1. Si16Sb8As30Te9 in P-3, #147: r2SCAN+rVV10, under hydrostatic pressure bulk modulus under hydrostatic pressure 22 GPa
2. CaHfN2 in R-3m: r2SCAN+rVV10, under hydrostatic pressure bulk modulus under hydrostatic pressure 185 GPa